Computed values

At the GGA-PBE level, hexagonal CuNbS2 in P6_3/mmc (no spin) shows an atomic volume of 18.1 Å^3/atom.

At the r²SCANh level, rhombohedral LaLu3O6 in R-3 shows an atomic volume of 14.4 Å^3/atom.

At the GGA-PBE level, monoclinic NaMnO4 in C2/m shows a net magnetic moment μ of 0.00 μB per atom.

According to r2SCAN meta-GGA, monoclinic Ca3TeO6 in P2_1/c has a volumetric mass density of 4.40 g/cm³, a signed distance to the hull of all other phases (positive above) of -72 meV per atom and a crystal binding energy relative to isolated atoms of 5.17 eV/atom.

At the r²SCAN+rVV10 level, monoclinic NaNi2CoO6 in C2/m shows a ΔHf of -1.25 eV/atom.

At the r2SCAN meta-GGA level, hexagonal Nd3Mn4Rh9B2 in P6/mmm (remark: 4f moments left out) shows a largest local moment of 3.79 μB, a saturation magnetic polarisation Js of 0.00 T, an absolute spin polarisation at the Fermi level of 0.0 % and an energetic preference for ferromagnetism over the lowest-lying alternative ordering of -43 meV per magnetic atom.

At the r2SCAN meta-GGA level, tetragonal RbZnAl2P3 in P4_2/mmc shows a computed VBM–CBM gap of 0.77 eV.

According to HSE06 hybrid DFT, monoclinic Cs3LaF6 in C2/m has a computed VBM–CBM gap of 7.70 eV.

At the GGA-PBE level, monoclinic TmNi2B2 in C2/c (no spin) shows a B0 of 167 GPa.

According to r2SCAN meta-GGA, triclinic Mn11Fe8CoB19 in P1 has a signed distance to the hull of all other phases (positive above) of 37 meV per atom and a density of states at the Fermi level of 0.39 per eV per atom.

According to r2SCAN meta-GGA, AcCmO3 in P3m1 has an atomic volume of 16.7 Å^3/atom.

According to GGA-PBE, Ni2Hf3Ta2O13 in Pm has a largest local moment of 0.40 μB, a saturation magnetic polarisation Js of 0.00 T, an absolute spin polarisation at the Fermi level of 5 % and an energetic preference for ferromagnetism over the lowest-lying alternative ordering of -4 meV per magnetic atom.